Simulation summary

crystal  space group  functional  free-carrier plasma frequency [eV]  root-mean-square Fermi velocity [×10⁵ m/s]  ρ·λ [×10⁻¹⁶ Ω m²]  ħω_p,min [eV]  maximum plasma energy ħω_p [eV]  best-axis ρλ [×10⁻¹⁶ Ω m²]
La4Bi2SbN2  C2/m, monoclinic  r2SCAN+rVV10  2.32  6.48  59.6  0.24  3.96  20.5
Sc3Mg2  P4/mmm, tetragonal  DFT (r2SCAN)  2.46  2.41  22.6  1.03  2.92  16.4